Calculated properties

Q: What does r2SCAN meta-GGA give for the (010) surface of orthorhombic Sr$_{2}$IrAuIn$_{4}$ intermetallic [Amm2] (11.2 Å thick film)?
A: The electronic density of states near the Fermi level (within about 0.2 eV) is 0.615 states/eV per atom.

Q: What does HSE06 hybrid DFT give for monoclinic YRhBi$_{2}$ intermetallic [C2/m]?
A: The electronic density of states near the Fermi level (within about 0.2 eV) is 0.502 states/eV per atom.

Task: estimate the HSEsol result for a (110)-cut slab of RuCo$_{2}$Al intermetallic (ca. 8 Å thick).
Answer: electronic density of states near the Fermi level (within about 0.2 eV) 0.394 states/eV per atom, spin polarisation in the vicinity of the Fermi level -19.59 % and maximum site-projected spin moment 1.991 Bohr magnetons

Task: estimate the r2SCAN meta-GGA result for the (110) surface of SrAu3Sn2 [C2/m] (9.2 Å film).
Answer: electronic density of states near the Fermi level (within about 0.2 eV) 0.316 states/eV per atom

Task: estimate the DFT (PBEsol) result for the (110) surface of tetragonal Zr$_{3}$Pd$_{2}$In intermetallic [P4/mmm] (4.4 Å thick film).
Answer: electronic density of states near the Fermi level (within about 0.2 eV) 1.452 states/eV per atom

Task: estimate the r2SCAN meta-GGA result for the (110) surface of cubic ScNi intermetallic [Pm-3m] (13.3 Å thick film).
Answer: electronic density of states near the Fermi level (within about 0.2 eV) 0.699 states/eV per atom

Q: What does HSE06 hybrid DFT give for the (100) surface of tetragonal platinum zinc silicide (Pt$_{7}$ZnSi$_{2}$) [I4/mmm] (3.9 Å thick film)?
A: The electronic density of states near the Fermi level (within about 0.2 eV) is 0.256 states/eV per atom.

Q: What does r2SCAN meta-GGA give for the (110) surface of orthorhombic platinum palladium boride (Pt$_{2}$PdB) [Cmcm] (9.7 Å thick film)?
A: The electronic density of states near the Fermi level (within about 0.2 eV) is 0.548 states/eV per atom.

Q: What does DFT-LDA give for hexagonal scandium vanadium boride (ScV$_{2}$B$_{6}$) [P6/mmm]?
A: The electronic density of states near the Fermi level (within about 0.2 eV) is 0.312 states/eV per atom.

Task: estimate the r2SCAN+rVV10 result for the (110) surface of tetragonal MgSc$_{5}$Ni$_{4}$ intermetallic [P4/mmm] (4.5 Å thick film).
Answer: electronic density of states near the Fermi level (within about 0.2 eV) 0.857 states/eV per atom

Q: What does r2SCAN+rVV10 give for the (110) surface of tetragonal NiAu$_{4}$Cu$_{5}$ intermetallic [P4/mmm] (6.2 Å thick film)?
A: The electronic density of states near the Fermi level (within about 0.2 eV) is 0.484 states/eV per atom.

Task: estimate the r2SCAN+SOC result for the (100) surface of Zr4IrGa [I422] (9.9 Å film).
Answer: electronic density of states near the Fermi level (within about 0.2 eV) 1.036 states/eV per atom